Crystal, Space group, Case, Theory, Result
ScZrCoSi2, C2/m, -, N12, density of states N(E) averaged over approximately EF ± 0.2 eV 0.596 states/eV per atom
hexagonal CaCuAs, P-62m, -, rMS-RPBEl, structural energy difference relative to the P63/mmc form 105.0 meV per atom
tetragonal Ca2NiN2, I4/mmm, -, HSEsol, net magnetic moment μ 0.0 μB/atom
orthorhombic MoV2Ge, Ama2, -, PET-OMat-S (machine-learned potential), bulk modulus K 188 GPa
rhombohedral AlSCl, R3m, -, rev-vdW-DF2, C33 32.55 GPa; C44 6.85 GPa; Poisson's ratio νH in the Hill approximation 0.260
trigonal CoPtPd2Si5, P3m1, -, OFR2, density of states N(E) averaged over approximately EF ± 0.2 eV 0.372 states/eV per atom
monoclinic CdGa4Se7, C2/c, -, SevenNet-0+D3(BJ) (machine-learned potential), ΔEf -0.5 eV per atom
trigonal InAl5N6, P3m1, -1% (0001) biaxial strain, LDA, calculated Eg^dir 1.364 eV